Simulation summary

| Compound | Symmetry | Functional | Result |
|---|---|---|---|
| Sc$_{3}$(SeO$_{3}$)$_{4}$F | P6$_{3}$ | r²SCAN | minimum Se–O interatomic distance 1.68 angstrom; minimum Sc–O interatomic distance 2.07 angstrom; minimum Sc–F interatomic distance 2.23 angstrom |
| Hf$_{2}$NbPt | P4/mmm | r²SCAN | minimum Hf–Pt interatomic distance 2.88 angstrom; minimum Hf–Nb interatomic distance 2.92 angstrom |
| Ba3CaGa3 | P63/mmc | r²SCAN | reflectivity (450 nm) 52 %; reflectivity (550 nm) 52 %; reflectivity (633 nm) 50 %; reflectivity (650 nm) 51 % |
| Mn$_{2}$Ni$_{2}$GeSi | Pmc2$_{1}$ | r²SCAN | mean Bader effective charge Q$_{B}$ of Mn 0.72 e; mean Bader effective charge Q$_{B}$ of Ni -0.46 e; mean Bader effective charge Q$_{B}$ of Ge -0.46 e; mean Bader effective charge Q$_{B}$ of Si -0.06 e |
| TlEu(SO4)2 | P2/c | r²SCAN | energy above the hull (EAH) 0.0 meV per atom; cohesive energy E$_{c}$ 4.66 eV per atom; crystal density 5.05 g/cm3; ΔH$_{f}$ (incl. SOC) -1.907 eV per atom |
| NiPd$_{9}$Sn$_{2}$ | P4/mmm | r²SCAN | minimum Ni–Pd interatomic distance 2.71 angstrom; Pd–Pd nearest-neighbor distance 2.71 angstrom; minimum Pd–Sn interatomic distance 2.81 angstrom |
| In$_{2}$SnSiP$_{4}$ | Fmm2 | r²SCAN | Si 3p orbital occupancy per atom 2.5; P 3p orbital occupancy per atom 3.8; mean energy of the filled phosphorus 3p states measured from the Fermi level -3.85 eV |
| La$_{2}$AgSi | P2$_{1}$/m | r²SCAN | 46 component of the elastic stiffness tensor in Voigt notation 4.8 GPa |
| ZrAlB$_{4}$ | P6/mmm | r²SCAN | B–B nearest-neighbor distance 1.76 angstrom; minimum Al–B interatomic distance 2.39 angstrom; minimum Zr–B interatomic distance 2.57 angstrom |
| CsYCoCl$_{6}$ | C2 | r2SCAN+U+rVV10 | magnetization M 0.33 μ_B/atom |
| Rh$_{2}$Al | Pnma | r²SCAN | atomic volume 13.6 Å3/atom |
| Co$_{3}$Ge$_{2}$ | R$\bar{3}$m | r²SCAN | modulus of rigidity 83.2 GPa; E 211 GPa; lateral contraction ratio ν 0.27; crystal density 8.24 g/cm3; bulk modulus (K) 151 GPa; elastic anisotropy (universal index) 0.16 |